Computed values

CS$_2$ (space group C2/c) was studied in r²SCAN+rVV10, where its theoretical band gap equals 3.01 eV.
Sc2SiSe (space group Cmcm) was studied in PET-MAD-S 1.6 (machine-learned potential), where its volume equals 19.1 Å³ per atom.
Within r2SCAN, B2PAs (space group I-42d) is found to have an energy of formation of -0.30 eV per atom.
Within r2SCAN, CdSiCl$_6$ (space group R$\bar{3}$) is found to have a bulk modulus of 34 GPa.
LuZrFeGe$_2$ (space group C2/m) was studied in r2SCAN, where its mean distance from the Lu site to its 10 nearest neighbours equals 2.923 Å.
Within PET-OMat-S (machine-learned potential), Pt$_2$Pd$_3$Si$_4$ (space group P3m1) is found to have a volume of 16.4 Å³ per atom.
YCoFeGe$_2$ (space group I$\bar{4}$m2) was studied in MACE-MPA-0 (machine-learned potential), where its volume equals 16.0 Å³ per atom.
NbRh$_3$ (space group P6$_3$/mmc) was studied in LDA, where its energy of formation equals -0.55 eV per atom.
Within r2SCAN, Ti5TaSb2 (space group P-4m2) (-1% uniaxial strain along [001]) is found to have an energy relative to the unstrained cell of 0.984 meV/atom and a uniaxial stress, positive in tension of -1.903 GPa.
Within r2SCAN, SrPbHf$_2$O$_6$ (space group Pmma) (67% unlike-species pairs, Pmma ordering) is found to have a reflectance at 589 nm of 15.03 %, a refractive index at 589 nm of 2.266, an extinction coefficient at 589 nm of 0.000, a refractive index at 193 nm of 2.504 and an extinction coefficient at 193 nm of 1.466.
Within r²SCAN+D3(BJ)-ATM, C6H6N2O2 (space group Pna21) is found to have a hole mass (harmonic mean over directions) of 5.337 m_e.
Within MS0, NbMoAlC (space group P$\bar{3}$m1) is found to have a density of states within about 0.2 eV of the Fermi level of 0.369 states/eV per atom.
BaAg$_4$Se$_3$ (space group Cmcm) was studied in r2SCAN, where its hole mass (harmonic mean over directions) equals 0.231 m_e.
Within PBEsol, Zr$_2$Ti$_3$Ge$_4$ (space group P2$_1$/c) (under biaxial strain of +1.6% in the (001) plane) is found to have a volume of 17.1 Å³ per atom.
Within r²SCAN+D4, Rb$_3$K$_3$Cd$_6$AsP$_5$ (space group P31m) is found to have a theoretical band gap of 0.54 eV.
rock-salt SrO (space group Fm-3m) was studied in PET-OMat-S (machine-learned potential), where its bulk modulus equals 84 GPa. Experimentally, it has a bulk modulus of 91 GPa (NaCl type, mean cation polyhedral modulus, equals crystal's by symmetry).